First-principles data

At the DD-r2SCAN level, a substitutional Cl impurity at the C site in 4H-silicon carbide (P6_3mc) (on the hexagonal site of C, net spin 1 μB at charge 0 and 0 μB at charge -1) (remark: such values missed their lab check) shows a PL band width W(0 K) for hole capture by the -1 state of 0.51 eV.

At the HSE level, a substitutional Ag impurity at the Hf site in baddeleyite-type hafnia (net spin 1 μB at charge -2 and 0 μB at charge -3) (remark: the host also self-traps holes; such values missed their lab check) shows a PL band width W(0 K) for hole capture by the -3 state of 0.43 eV.